Compound  Symmetry  Method  Result
La4Cu4O4SeS3  P4mm  r²SCAN  maximum polar-mode LO frequency ω<sub>LO</sub> 555 cm-1
Cr4OF11  C2  r2SCAN+U  average self-force constant of Cr 422 N/m; average self-force constant of O 163 N/m; average self-force constant of F 154 N/m